First-principles data

| Formula | System | Functional | WBO for the Ti–phenolic O bond of the ligand | Ti–ligand carbonyl O Wiberg bond index | Wiberg bond index for Ti–O(oxido) | Minimum Ti–OH Wiberg bond order | Largest Ti–O(hydroxo) Wiberg bond index |
|---|---|---|---|---|---|---|---|
| [TiO(C$_6$H$_5$O$_3$)(OH)$_3$]2- (solvent: water) | distorted octahedral, singlet, ligand bound by 1 carbonyl O and 1 phenolic O; ligand, in any protonation state: maltolate | ωB97M-V/SMD//B3LYP-D4 with no outer waters | 0.41 | 0.12 | 1.70 | 0.59 | 0.62 |